Calculated properties

formula & space group & system & functional & result \\
\hline
InAl$_4$N$_5$ & R$\bar{3}$m & +1.6% equibiaxial strain in (0001) & r2SCAN meta-GGA & softest optical mode frequency at q = 0 (negative if unstable) 119.1 cm⁻¹; orientation-averaged phonon thermal conductivity at 300 K 12.64 W/mK; phonon thermal conductivity perpendicular to the c-axis at 300 K 14.37 W/mK; c-axis component of the lattice thermal conductivity tensor at 300 K 9.161 W/mK; mean phonon thermal conductivity κ$_{ph}$ at 300 K, excluding phonon-isotope scattering 12.65 W/mK \\
SbGa$_4$PAs$_4$ & R3m & P = 2 GPa & r2SCAN meta-GGA & average volume per atom 23.5 Å^3/atom \\
Ti$_4$W & I4/m & - & HSEsol & theoretical band-gap energy 0.00 eV \\
Ag$_2$SnPbBr$_6$ & Cm & - & RS-DDH+SOC & theoretical band-gap energy 3.31 eV \\